| compound | symmetry | case | method | remark | formation enthalpy [eV per atom] |
|---|---|---|---|---|---|
| trigonal CuNi2O3 | P-3m1 | - | LDA | doubtful: it includes the strain energy of another functional's geometry | -0.8 |
| tetragonal HfNiSi2 | P4/mmm | - | MACE-MPA-0 (machine-learned potential) | - | -0.4 |
| monoclinic NaCuH2O2 | C2 | - | r²SCAN | doubtful: it includes the strain energy of another functional's geometry | -1.0 |
| rhombohedral As4S3Te3 | R3m | - | r2SCAN+rVV10 | - | -0.1 |
| rhombohedral ZrTi4N5 | R-3m | - | PET-OMat-S (machine-learned potential) | - | -1.8 |
| tetragonal HgSnS2 | P4/mmm | - | LDA | - | -0.4 |
| Sb4Se3Te3 | C2 | - | PET-OMAD-S (machine-learned potential) | - | -0.1 |
| rhombohedral InAlSb2 | R3m | - | LDA | - | -0.1 |
| rhombohedral InGaN2 | R3m | - | revPBE | doubtful: it includes the strain energy of another functional's geometry | 0.0 |
| monoclinic CuNiGe2O6 | C2/c | - | PBE+U | - | -1.6 |
| tetragonal KYIrO4 | I4mm | - | PBE | doubtful: it includes the strain energy of another functional's geometry | -1.7 |
| LiNiAs2O7 | P21 | - | PBE+U | - | -1.6 |
| monoclinic BiAlTa2Se8 | P2 | - | PBE+D3(BJ) | - | -0.6 |
| tetragonal Cd4SnS3Te2 | I4mm | - | LDA | - | -0.4 |
| orthorhombic GeZnO2 | Cmmm | - | PBE | - | -1.0 |
| tetragonal PbSnMgS3 | I4mm | - | PBEsol | - | -0.8 |
| orthorhombic Ta2VSi6 | C222 | - | PBE | - | -0.5 |
| monoclinic KBiHf2O6 | C2/m | - | r2SCAN+D3(BJ) | - | -2.7 |
| orthorhombic ZrHfSiO6 | P2221 | P2221 configuration, 100% heteroatomic pairs | PBEsol | - | -3.1 |
| AgPbSn | Fmmm | - | r2SCAN+rVV10 | doubtful: it includes the strain energy of another functional's geometry | 0.1 |
| monoclinic MoReP2Cl2 | Cm | - | PBE | doubtful: it includes the strain energy of another functional's geometry | -0.1 |
| trigonal BaHg2P2 | P-3m1 | - | PBEsol | - | -0.4 |
| trigonal TiZr2N3 | P-3m1 | - | PBEsol | - | -1.9 |
| tetragonal Mn2PtZn | P4mm | - | MACE-MPA-0 (machine-learned potential) | not the ground state; doubtful: it relaxed to a cell whose proportions differ from the given one's by over 8% | -0.2 |
| hexagonal MoReSe4 | P-6m2 | - | PBE+D3(BJ) | - | -0.4 |
| orthorhombic WGeSi | Amm2 | - | WC | doubtful: it includes the strain energy of another functional's geometry | -0.2 |
| orthorhombic NdCo3Si2 | Imma | - | PBE | - | -0.7 |
| monoclinic BiScN2 | C2/m | - | PBE | - | -0.6 |
| hexagonal TaCr5N6 | P-6m2 | - | PET-OMat-S (machine-learned potential) | - | -0.6 |
| monoclinic Li2V6O13 | C2/m | - | PBE+U | - | -2.4 |
| orthorhombic HfTiNb2N4 | Pmm2 | - | PET-MAD-S 1.6 (machine-learned potential) | - | -1.6 |
| triclinic HfWGeSiO8 | P-1 | - | r²SCAN | - | -2.6 |